First-principles data

[PBE0] Lu1 O7 Si2 Y1 [#5]: computed maximum gap around the Fermi energy = 7.346 eV, computed E_LUMO − E_HOMO = 7.346 eV
[PBE0@PBE] Cd3 S2 Se1 [#156]: computed maximum gap around the Fermi energy = 2.375 eV, computed E_LUMO − E_HOMO = 2.375 eV